DFT results

crystal  space group  system  functional  remark  energy of formation [eV]
Co9B2Ge4  I-42m  neutral interstitial H, supercell size: 30 atoms, reference: pure elements  r²SCAN+rVV10  doubtful: it includes the strain energy of another functional's geometry  0.07
lanthanum dititanate  C2/m  neutral Ti vacancy, supercell size: 33 atoms, reference: pure elements  DFT-LDA  doubtful: it includes the strain energy of another functional's geometry  13.41
Al6TaTi5  Cmmm  neutral Al on the Ti site (next to 8 Al, 1 Ta and 3 Ti), supercell size: 36 atoms, reference: pure elements  HSE  doubtful: it includes the strain energy of another functional's geometry  0.36
RhZr6Sb2  P31m  neutral native Rh interstitial, supercell size: 27 atoms, reference: pure elements  HSE  doubtful: it includes the strain energy of another functional's geometry  1.10
Y2ScNiCu2Al3  Amm2  neutral Al interstitial, 36-atom cell, from the pure elements  OFR2  doubtful: it includes the strain energy of another functional's geometry  1.01
CuSrLiF6  P312  neutral interstitial He, supercell size: 27 atoms, reference: pure elements  GGA-PBEsol  -  0.37
ZnNi2IrSc4  R-3m  neutral Zn vacancy, supercell size: 32 atoms, reference: pure elements  DFT-LDA  doubtful: it includes the strain energy of another functional's geometry  1.40
NbTaHf2C4  R-3m  neutral native C interstitial, supercell size: 32 atoms, reference: pure elements  BEEF-vdW  doubtful: it includes the strain energy of another functional's geometry  4.56
AuV  P4/nmm  neutral Au on the vanadium site, 32-atom supercell, V-rich conditions  GGA-PBEsol  -  0.28
Pd3Se2  R32  neutral Pd on the Se site, 45-atom supercell, Pd-rich conditions  GGA-PBEsol  -  2.16
Al2CuMo5  P-4m2  neutral Cu on the Al site, supercell size: 32 atoms, reference: pure elements  HSE  doubtful: it includes the strain energy of another functional's geometry  1.48
Al7P4Sb3  R3  neutral Al vacancy (site 1 of 3), supercell size: 42 atoms, reference: pure elements  MACE-MPA-0+D3(BJ) (machine-learned potential)  -  2.96
Pt3Cu2Al10  C2/m  neutral Al interstitial, 45-atom cell, from the pure elements  HSE  doubtful: it includes the strain energy of another functional's geometry  -0.09
La6PtZn5  C2/m  neutral Pt-on-Zn antisite (next to 8 La), 36-atom cell, from the pure elements  PET-MAD-S 1.6 (machine-learned potential)  -  -1.82
Mg5Rh4In  P4/mmm  neutral Mg interstitial, 40-atom cell, from the pure elements  BEEF-vdW  doubtful: it includes the strain energy of another functional's geometry  3.65
Zr11Y  P6/mmm  neutral Zr vacancy (next to 12 Zr), 36-atom supercell, Zr-rich conditions  r²SCAN+SOC  doubtful: it includes the strain energy of another functional's geometry  1.17
SnCdK2  Cmcm  neutral native Cd interstitial, supercell size: 32 atoms, reference: pure elements  DFT-LDA  doubtful: it includes the strain energy of another functional's geometry  0.74
Cu3La4S4O4  Fmm2  neutral Cu vacancy (site 2 of 2), supercell size: 30 atoms, reference: pure elements  r²SCAN+rVV10  -  1.13
SrBaTe2  P4/mmm  neutral Ba vacancy, supercell size: 32 atoms, reference: pure elements  GGA-PBEsol  -  6.10
MoNbS2Se2  P-6m2  neutral S on the Mo site, supercell size: 24 atoms, reference: pure elements  PET-OMat-S (machine-learned potential)  doubtful: it includes the strain energy of another functional's geometry  4.66
Zn3MgSSe3  P3m1  neutral Zn vacancy (next to 4 Se), supercell size: 32 atoms, reference: pure elements  SCAN+rVV10  doubtful: it includes the strain energy of another functional's geometry  3.77
LaSrGe4  I-4m2  neutral Sr vacancy, supercell size: 30 atoms, reference: pure elements  HSE  doubtful: it includes the strain energy of another functional's geometry  2.83
Ga2NiPd3La2  P3m1  neutral Ga on the Pd site (site 1 of 3), supercell size: 32 atoms, reference: pure elements  GGA-PBEsol  -  0.77
Al3Ga3In2P8  Pm  neutral Al vacancy (site 1 of 3), supercell size: 32 atoms, reference: pure elements  PET-OMAD-S (machine-learned potential)  -  4.55
Al2AgTe4  P-42m  neutral interstitial N, supercell size: 28 atoms, reference: pure elements  mBEEF  doubtful: it includes the strain energy of another functional's geometry  0.61
Nb5C4N  R-3m  neutral C vacancy (site 2 of 2), supercell size: 40 atoms, reference: pure elements  r²SCAN+rVV10  -  0.56
ZnCa2O3  Immm  neutral O vacancy (site 2 of 2), supercell size: 30 atoms, reference: pure elements  r²SCAN+D3(BJ)  -  5.91
Au2BaSiSe4  I222  neutral Se vacancy, supercell size: 32 atoms, reference: pure elements  r²SCAN+D3(BJ)-ATM  -  1.52
ZnAg7Au3  P3  neutral native Au interstitial, supercell size: 33 atoms, reference: pure elements  mBEEF  doubtful: it includes the strain energy of another functional's geometry  -0.48
Sn2PbCaO6  Amm2  neutral Pb on the Sn site, supercell size: 30 atoms, reference: pure elements  HSE  -  2.73
YRuRh2C  P4/mmm  neutral Y vacancy, 30-atom cell, from the pure elements  PET-OMat-S (machine-learned potential)  -  4.77
InSb3SeTe5  R3m  neutral Se on the Sb site (site 3 of 3), supercell size: 40 atoms, reference: pure elements  rVV10  -  0.96